AlN$_{8}$Zr$_{6}$ (No. 156) / DFT-r2SCAN / total magnetic moment per atom: 0.00 μB/atom